formula & system & theory & remark & result \\
\hline
2D MoS₂ (one layer) with added F at 1.4 nm⁻² & recoil ejection of F from the surface, T = 0 K, cell area A = 1.40 nm², outward recoil ⊥ surface, outermost F bound to 1 surface S & r²SCAN molecular dynamics & not checked against measurements; the fragment may still share charge with the slab where its flight was stopped & energy threshold for recoil-induced ejection (E_thr) 2.64 eV; ratio of threshold recoil energy to frozen-atom removal energy 1.09 \\
initially bare amorphous InGaZnO4, then modified (added HCl: 7.7 per nm²) & recoil ejection of ZnCl from the surface, kick along the outward normal to the group ZnCl as a whole with ligands that it shared with its neighbours, which has 1 Zn-O, 2 Zn-Cl and 1 Cl-Zn bonds to the surface and whose Zn lies 0.91 Å below the highest atom, 1.16 nm² cell at 0 K & r²SCAN molecular dynamics & not checked against measurements; may be off, as the trajectory didn't conserve energy well; a learned potential made the glass; the threshold for a recoil of one of its atoms alone could be quite different & threshold recoil energy at which the Zn leaves as ZnCl₂ 5.07 eV \\
initially bare Al(111), then modified (added F: 7.3 per nm²) & recoil ejection of F from the surface, kick along the outward normal to the F atom, which has 1 F-Al bond to the surface and is outermost, 0.83 nm² cell at 0 K & r²SCAN molecular dynamics & this method missed its lab check on differences between elements' cohesive energies & energy threshold for recoil-induced ejection (E_thr) 8.17 eV; ratio of threshold recoil energy to frozen-atom removal energy 1.17 \\
bare WC(0001), ending in W & recoil ejection of W from the surface, outward normal impulse on an outermost tungsten atom bound to the surface via 3 carbon neighbors, 0.88 nm² simulation cell at 0 K & r²SCAN molecular dynamics & not checked against measurements; the free atom's calculated spin isn't the real one's & energy threshold for recoil-induced ejection (E_thr) 12.9 eV; ratio of threshold recoil energy to frozen-atom removal energy 1.04 \\
monoclinic HfO₂(1̄11), initially bare, with 3.1 HCl per nm² added & recoil ejection of HfCl from the surface, whole HfCl group kicked along the outward surface normal, 5 Hf–O bonds to the surface, group's Hf atom 2.47 Å below the topmost atom, 1.31 nm² cell, 0 K & r²SCAN molecular dynamics & not checked against measurements; may be off, as the trajectory didn't conserve energy well; a weaker kick sends it skimming sideways, and might free it in the end; the threshold for a recoil of one of its atoms alone could be quite different & threshold recoil energy at which the Hf leaves as HfClO₂ 25.1 eV \\
initially clean Ge(100)-p(2×2) (asymmetric dimers) with 4.7 F/nm² added & recoil ejection of F from the surface, T = 0 K, cell area A = 1.28 nm², outward recoil ⊥ surface, outermost F bound to 1 surface Ge & r²SCAN molecular dynamics & this method missed its lab check on differences between elements' cohesive energies & energy threshold for recoil-induced ejection (E_thr) 5.10 eV; ratio of threshold recoil energy to frozen-atom removal energy 1.09 \\